We ran ωB97X-D3(BJ) on the transition state of the gas-phase ligand exchange Rh(acac)(cod) + AlCl3 → Rh(cod)Cl + Al(acac)Cl2 (singlet path, step 2 of 2; acac: acetylacetonate, cod: 1,5-cyclooctadiene) and found that its Al-O internuclear distance for the bond formed in going from reactants to products is 1.85 Å and its MBO of the Al–O bond that forms in the reaction is 1.21.